Computed values

Crystal, Space group, System, Method, Result
cubic SnTe2, #205, -, r2SCAN, unit-cell parameter a 7.606 angstrom
trigonal InGa2P3, #156, "substitutional cadmium on the gallium site (site 3 of 4), 1 in 12", r2SCAN, unit-cell parameter a 3.974 angstrom; unit-cell edge length c 19.53 angstrom; mean dopant-site bond length (CN = 4) 2.532 angstrom; relative change in mean atomic volume 1.216 %
CaAuAs, -, "(11-20)-oriented film, about 11 Å thick (on the ordered crystal's own axes)", PBEsol, unit-cell parameter a 4.095 angstrom; unit-cell parameter b 7.502 angstrom; ⟨dNN⟩ 2.671 angstrom; thickness d from the bottommost to the topmost atom 9.255 angstrom
monoclinic LaBiO4, #15, -, HSE06, "unit-cell parameter a 7.419 angstrom; unit-cell parameter b 11.58 angstrom; unit-cell edge length c 5.304 angstrom; crystal density 7.748 g cm⁻³; ⟨dNN⟩ 2.098 angstrom; ∠(a, c) of the conventional cell 129.2 °"
monoclinic W3S4Te2, #8, "substitutional bismuth on the tellurium site (site 1 of 2), 1 in 6", r2SCAN+D3(BJ), unit-cell parameter a 13.39 angstrom; unit-cell parameter b 3.268 angstrom; unit-cell edge length c 10.17 angstrom; mean dopant-site bond length (CN = 3) 2.892 angstrom; relative change in mean atomic volume 0.277 %
V7Rh, I4/mmm, "Cr substituting for V (next to 1 Rh and 13 V), 1 in 28", r2SCAN, unit-cell parameter a 4.200 angstrom; unit-cell edge length c 11.88 angstrom; mean dopant-site bond length (CN = 14) 2.722 angstrom; relative change in mean atomic volume -0.475 %
monoclinic Ga7P5Sb2, #8, "substitutional tin on the gallium site (site 3 of 7), 1 in 21", r2SCAN, unit-cell parameter a 6.968 angstrom; unit-cell parameter b 4.024 angstrom; unit-cell edge length c 23.03 angstrom; mean dopant-site bond length (CN = 4) 2.663 angstrom; relative change in mean atomic volume 1.734 %
Ti4Mo3, R-3m, -, r2SCAN, unit-cell parameter a 4.445 angstrom; unit-cell edge length c 19.72 angstrom; crystal density 7.078 g cm⁻³; ⟨dNN⟩ 2.712 angstrom; shortest interatomic distance d_min 2.704 angstrom
tetragonal Hf4ZrCu, #123, -, r2SCAN, unit-cell parameter a 3.149 angstrom; unit-cell edge length c 12.43 angstrom
hexagonal ZrCu5, #191, -, r2SCAN, unit-cell parameter a 4.818 angstrom; unit-cell edge length c 4.071 angstrom
wolframite-type ZnWO4, -, "substitutional selenium on the oxygen site (2-fold site), 1 in 16", r2SCAN, unit-cell parameter a 4.825 angstrom; unit-cell parameter b 7.236 angstrom; unit-cell edge length c 4.797 angstrom; mean dopant–nearest-neighbour distance 2.357 angstrom; relative change in mean atomic volume 26.90 %
tetragonal VRh3Ga2, #123, -, r2SCAN, unit-cell parameter a 2.856 angstrom; unit-cell edge length c 9.926 angstrom
tetragonal NbPd12Sn3, #123, "substitutional germanium on the tin site (site 2 of 2), 1 in 6", r2SCAN, unit-cell parameter a 3.972 angstrom; unit-cell edge length c 15.91 angstrom; mean dopant-site bond length (CN = 12) 2.810 angstrom; relative change in mean atomic volume -0.863 %
Sr2RuRhO6, R-3, -, r2SCAN, unit-cell parameter a 5.618 angstrom; unit-cell edge length c 13.33 angstrom
Ti2Pd9Al, P4/mmm, "Sn substituting for Al, 1 in 4", r2SCAN, unit-cell parameter a 3.897 angstrom; unit-cell edge length c 11.69 angstrom; mean dopant-site bond length (CN = 12) 2.806 angstrom; relative change in mean atomic volume 0.856 %
8H-CdI2, #156, "substitutional tellurium on the iodine site (site 2 of 8), 1 in 24", r2SCAN+D3(BJ), unit-cell parameter a 4.274 angstrom; unit-cell edge length c 27.46 angstrom; mean dopant-site bond length (CN = 3) 2.884 angstrom; relative change in mean atomic volume -0.042 %